Calculated properties

gaseous GeH2Ph, name: dihydrido(phenyl)germanium / ωB97M-V without VV10//ωB97X-D3(BJ) (remark: not checked against measurements) / average static electronic dipole polarizability 16.1 Å³
CH$_2$CHCHCH$_2$(a) → CH$_2$CHCCH$_2$(a) + H(a) on the Ir(211) facet / r2SCAN+rVV10//rev-vdW-DF2 (remark: the same calculation in rev-vdW-DF2 missed its lab check) / forward activation barrier from the adsorbed reactant 0.78 eV / transition-state energy relative to the gas-phase reactant -3.02 eV
InGaZnO$_4$ (IGZO) in P2/m, #10, Pt$_\text{Ga}$ defect, Ga and Zn ordered in rows, charge 0, spin 1/2, about Cs symmetry, nucleus: Zn with 4 O at 1.98 to 2.01 Å, 3.11 Å from the atom with the most spin, mean of 2 alike / DD-PBE0 on HSE06 geometries (remark: the isotropic part lacks core polarization) / isotropic part of the zinc-67 hyperfine coupling -5.88 MHz / ⁶⁷Zn anisotropic hyperfine constant b (A∥ = a + 2b) -0.80 MHz
the gas-phase protolysis HfI4 + N2H4 → Hf(NH2NH)I3 + HI / ωB97X-D3(BJ) / entropy of reaction at 298 K and 1 bar 0.7 J/(mol K) / ΔZPVE from reactants to products -13.2 kJ/mol
capture of a free electron by vapor-phase RuCl(OH) with dissociation to RuCl⁻ + OH / PBE0-D3(BJ)//ωB97X-D3(BJ) (remark: not checked against measurements) / minimum energy thermochemically required for the reaction at 0 K 2.41 eV
NiB in Cmcm, (001) top surface, current along [100], single crystal with fully diffuse surfaces / r2SCAN + a Boltzmann size-effect model (remark: not checked against measurements; its bulk resistivity comes from a calculation that missed its lab check) / 295 K resistivity of a square nanowire, 5 nm × 5 nm cross-section 47.4 uOhm cm / 295 K resistivity of a square nanowire, 10 nm × 10 nm cross-section 28.8 uOhm cm / 295 K resistivity of a square nanowire, 20 nm × 20 nm cross-section 19.6 uOhm cm
aqueous Ta-O scission with HCl as the etching species (TaO(OH)$_2$-OTaO(OH)$_2$ cluster for Ta$_2$O$_5$), 3 additional explicit water molecules, 1 M preassociated etchant, incoming ligand binds to the metal first / r2SCAN-D4/SMD//B3LYP-D4 (remark: this method missed its lab check; rough, as its top isn't a saddle; the metal has fewer neighbors than in many solids, so may react far more easily than its film; the metal may hold too few waters; ωB97M-V's barriers on metals are below measured ones; forms with a further bridge, which can be much lower, were left out) / Gibbs energy of activation at 25 °C taken as the largest increase from the reactants or any preceding minimum 37.4 kJ/mol / log10 of the pseudo-first-order Eyring rate constant per bond in s⁻¹ at 25 °C and 1 mol/L preassociated etchant 6.2
Si(nPr)Cl3 adsorbed on β-Si3N4(0001) with 6.0 NH2 and 6.0 NH per nm², associative (non-dissociative) adsorption at 0.67 nm⁻² / HSE06-D3//r2SCAN+rVV10 (remark: not checked against measurements) / adsorption energy (negative if bound) -0.64 eV
isolated Cu⁰–Bi⁰ atom pair, lowest-energy electronic solution found, head-on encounter, energy as E$_{CM}$ / scalar-relativistic MP2 (remark: not checked against measurements; lacks spin-orbit coupling, which matters here) / turning-point distance for a collision energy of 1 eV 1.908 angstrom / turning-point distance for a collision energy of 3 eV 1.808 angstrom / turning-point distance for a collision energy of 10 eV 1.624 angstrom / turning-point distance for a collision energy of 30 eV 1.408 angstrom / turning-point distance for a collision energy of 100 eV 1.149 angstrom
tetragonal BaTiO3 in P4mm, Cl on O's site, on the 1b site with 2 Ti neighbours at a mean 2.05 Å / DD-RSH-CAM (remark: the perfect host is probably unstable at 0 K; a further charge may be stable; this method missed its lab check) / highest stable defect charge state 1 e / lowest charge state that is stable 0.00 e
substrate-free HfO$_2$ film 8 cation layers thick, cut parallel to the (011) plane of the monoclinic P21/c crystal, 2 H$_2$O adsorbed on each surface per 37 Å² cell / r2SCAN+rVV10 (remark: not checked against measurements) / mean bond length in cation plane 1 from each surface, averaged over both sides 2.091 angstrom / mean bond length in cation plane 2 from each surface, averaged over both sides 2.118 angstrom / mean bond length in cation plane 3 from each surface, averaged over both sides 2.123 angstrom / mean bond length in cation plane 4 from each surface, averaged over both sides 2.123 angstrom
gas-phase dissociative ionization e⁻ + Rh(MeCp)(C2H4)2 → Rh(C2H4)2 + MeCp⁺ + 2 e⁻ / ωB97M-V//ωB97X-D3(BJ) (remark: not checked against measurements; a ground state's spin is unsure) / minimum energy thermochemically required for the reaction at 0 K 11.32 eV
antiparallel BL SnS$_2$ in the AbC AcB → AbC BaC sliding transition, under -4% biaxial strain, stacking listed bottom to top, anions in uppercase / DFT-LDA (remark: not checked against measurements) / in-plane lattice parameter a constrained to the monolayer value with the stated strain applied 3.474 angstrom / Δ(V$_{vac}$,top − V$_{vac}$,bottom) -8.6 mV / 2D ferroelectric polarization (half the magnitude of the out-of-plane dipole change per area on switching) 0.038 pC/m / sliding activation barrier E$_a$ 16.04 meV per unit cell / activation energy per unit area for layer sliding 1.535 meV/Å² / peak shear stress between the layers 392 MPa
IrSi (iridium monosilicide) in Pnma, #62, N bound to the Ir vacancy, nitrogen with 3 Si and 1 Ir in its coordination shell / r2SCAN meta-GGA / net Bader charge of nitrogen -2.07 e / QTAIM atomic basin volume of N 12.5 Å³
quartz (silica) in P3$_2$21, #154, H$_\text{i}$–Zr$_\text{Si}$ center, charge -1, C1 symmetry, atom: the defect's H, with 1 Si, 1 Zr and 1 O as neighbours / r2SCAN meta-GGA / Einstein wavenumber ν̃_E in the stiffest direction with the remaining atoms held fixed 1604 cm-1 / Einstein wavenumber along the intermediate principal axis (all other atoms fixed) 1354 cm-1 / Einstein wavenumber along the softest principal axis (all other atoms fixed) 993 cm-1
amorphous Al2O3 on amorphous In3GaZn2O8, In atom (bonded to 5 O at 2.05 to 2.17 Å; 2.2 Å from the defect's centre; 1.1 Å into the amorphous In3GaZn2O8 from the interface) at an O vacancy (charge +2; 0.1 Å into the amorphous In3GaZn2O8 from the interface) in a stack / HSE06 ΔSCF (remark: atoms' shifts narrowly missed their lab check; one small model of the interface; includes a wider rearrangement of the stack; atoms move off their sites) / In 3d core-level shift relative to the same atom in the defect-free structure 0.05 eV
In-Ga-Zn oxide (amorphous, 3:1:2 metal atomic ratio), O atom (neighbours Ga at 1.79 Å (which has 4 O), Zn at 1.94 Å (4 O), Zn at 2.05 Å (4 O)), quenched structure 4, no defects, broadening of 1 eV, energy axis shifted so the ZnO peak matches experiment / r2SCAN with a full core hole (remark: not checked against measurements; a learned potential made the glass) / O K-edge σ$_{abs}$ at peak 1 of 2 1.05 Mb / O K-edge XAS intensity at the top of peak 2 of 2 (as a cross section) 0.93 Mb
transition state of the gas-phase ligand exchange Ni(tmeda)Cl2 + Si2H6 → NiH(tmeda)Cl + SiH3SiH2Cl, triplet path; tmeda: tetramethylethylenediamine / ωB97X-D3(BJ) / absolute frequency of the imaginary mode 180 cm-1 / bond length d_Ni–Si of the additional bond between the two reacting species 2.85 angstrom / Mayer bond order for the additional inter-reactant Ni-Si bond 0.18 / Σq_Hirshfeld (atoms of reactant 1) 0.17 e / α minus β electron population on the first reactant's atoms 1.89
clean Ru(0001) surface, C atom (in C6H5S; bonded to H and 2 C, and to Ru of the surface; C-C 1.43 to 1.44 Å, C-surface Ru 2.55 Å; one of 2 alike) of reacted PhSH (split into C6H5S (on Ru) and H (on Ru)), surface coverage 0.99 nm⁻² / r2SCAN on r2SCAN+rVV10 geometries (remark: other products may be lower) / ground-state Bader charge of C -0.15 e / net Bader charge of the core-ionized carbon atom, core-hole charge included -1.22 e / adsorbate's uptake of Bader electrons in response to core ionisation (overstates the charge transfer) 0.86 / range of initial-state C 1s core-level shifts among like atoms (max − min) 0.19 eV
gas-phase dissociation GeMe2F2⁻ → GeMe2F⁻ + F / ωB97M-V//ωB97X-D3(BJ) (remark: not checked against measurements; the ion is at best metastable; a dipole-bound anion wouldn't show in this basis) / energy of dissociation at 0 K 3.72 eV
hydroxylated α-Al2O3(0001), with 15.3 bridging OH per nm², surface Al atom (bonded to 5 O; 1.4 Å below the adsorbate-free surface's top heavy atom) beside intact adsorbed WF6, coverage 0.73 per nm² / PBEsol ΔSCF on r2SCAN+rVV10 geometries (remark: its lab check passed, but had no case like this; its calibration, in a metal, may not carry over; a bond of the surface opens) / binding energy E$_b$ of the aluminum 2p3/2 level with respect to the vacuum level of the surface without adsorbates (calibrated to one measured line) 77.77 eV
interstitial O in amorphous In-Ga-Zn-O with an In:Ga:Zn atomic ratio of 1:3:2, charge 0, as a peroxide ion, with O bonded to Ga at 1.89 Å, In at 2.13 Å, and O bonded to Ga at 1.93 Å, In at 2.55 Å / r2SCAN meta-GGA (remark: a learned potential made the glass) / oxygen–oxygen bond length 1.475 angstrom / highest local vibrational mode frequency of the defect (harmonic, frozen host) 883 cm-1 / mean Bader atomic charge Q$_B$ of the specified O atoms -0.69 e
TiO$_2$:Ce (α-PbO$_2$ structure, 4 Ce_Ti in the 8-f.u. cell), one SQS supercell, lattice and ions fully relaxed / r2SCAN+rVV10 (remark: this method missed its lab check; the rutile cell is partly reconstructed; the α-PbO2-type cell is probably only metastable; the α-PbO2-type cell is partly reconstructed; these methods wrongly put other TiO2 phases below rutile; the α-PbO2-type cell's phonons weren't tested) / relative energy (rutile = 0) -161.3 meV per formula unit
Ca$_2$Pd$_2$Cd in Immm, #71, r2SCAN-optimized geometry with lattice parameters a < b < c / LAK + Boltzmann transport with a constant relaxation time (remark: the same calculation in r2SCAN missed its lab check on Hall coefficients for a constant mean free path) / ordinary low-field Hall coefficient R$_H$ for B ∥ a at 295 K (negative for electrons) -1.19 ×10⁻¹⁰ m³/C / ordinary Hall coefficient for B ∥ b and ω$_{cτ}$ ≪ 1 at 295 K (R$_H$ < 0 for electrons) -1.02 ×10⁻¹⁰ m³/C / normal Hall coefficient at 295 K in a weak magnetic field parallel to c (negative for n-type conduction) -2.42 ×10⁻¹⁰ m³/C / 295 K ordinary Hall coeff. (low field, avg. over directions, − for electrons, + for holes) -1.54 ×10⁻¹⁰ m³/C
clean Cu(111) surface, MoOCl4 adsorbed, A = 0.88 nm² per cell / rev-vdW-DF2//r2SCAN+rVV10 (remark: this method missed its lab check on desorption) / adsorption energy of the intact molecule, negative when bound -2.18 eV
α-In$_2$Se$_3$-type In$_2$S$_3$ monolayer, at +4% biaxial strain, in a form with sixfold metals and the middle anion centred (AbCaB), on the polar form's lattice / DFT-LDA (remark: not checked against measurements) / energy relative to the polar form 150.74 meV per 5-atom cell
F in place of one Mo atom 4.6 Å below the Mo(100) surface, F relaxes off the site / r2SCAN+rVV10 on rescaled rev-vdW-DF2 geometries (remark: the same calculation in rev-vdW-DF2 missed its lab check on pure metals) / E$_f$(F_Mo) vs. HF(g) − 0.5 H$_2$(g) and solid Mo 4.14 eV
isolated O⁰–Se⁰ atom pair, lowest-energy state found, ratio of the interatomic potential to the unscreened nuclear repulsion / scalar-relativistic r2SCAN (remark: not checked against measurements) / screening function at r = 0.45 Å 0.0877 / screening function at r = 0.5 Å 0.0715 / screening function at r = 0.6 Å 0.0492 / screening function at r = 0.7 Å 0.0346 / screening function at r = 0.8 Å 0.0233 / screening function at r = 0.9 Å 0.0148
glassy MgSiO$_3$, reaction Si-O + H2O → Si-OH + H-O of one molecule with one Si-O bond, at one 1.6 Å bond of the attacked SiO4 unit, selected for low transition-state energy, the leaving O bound to 1 Si and 3 Mg at 116°, 118° and 139° from the bond / rev-vdW-DF2 on r2SCAN+rVV10 geometries (remark: not checked against measurements; a learned potential made the glass; other bonds change too; the search is unsure in glasses with a metal; counted from a lower form of the glass) / pre-reaction complex (PRC) formation energy from the free gas molecule and the empty glass host -0.96 eV
H-covered 4H-SiC(0001), reaction SiH4(g) + H* → SiH3* + H2(g) (exchange with a surface group; the molecule's Si atom gives one of its own H atoms to the leaving group, and takes the surface's) at a surface Si atom, A = 0.98 nm² per surface cell / ωB97M-V//r2SCAN+rVV10 with a CCSD(T) cluster correction (remark: not checked against measurements; the saddle covers only part of the step) / E$_a$ from the adsorbed state 2.57 eV / relative energy of the transition state (zero = separated reactants) 2.40 eV / reverse barrier from the adsorbed products 0.51 eV / energetic span of the reaction path, desorption included (largest rise from any state to a later one) 2.57 eV
Ru2Al3 in I4/mmm, Cl migration by the interstitial mechanism, at the highest saddle for diffusion within the (001) plane, Cl next to 5 Al and 1 Ru, host Ru displaced off the lattice sites / r2SCAN meta-GGA / d$_{min}$(Cl-Al) 2.08 angstrom / d$_{min}$(Cl-Ru) 2.16 angstrom / off-centre distance of chlorine from the closest ideal ruthenium site (vacated) 1.34 angstrom / site-to-site distance d for the Cl jump 1.17 angstrom
gas-phase reaction Mn(iPr-amd)2 → Mn(iPr-amd) + iPr-amd, iPr-amd: N,N'-diisopropylacetamidinato / a collision-limit estimate on ωB97M(2)//PBE0-D3(BJ) (remark: not checked against measurements) / log10 of the upper limit to the high-pressure-limit rate constant (s⁻¹) at 200 °C -23.1 / log10 of the upper limit to the high-pressure-limit rate constant (s⁻¹) at 300 °C -15.4 / log10 of the upper limit to the high-pressure-limit rate constant (s⁻¹) at 400 °C -10.0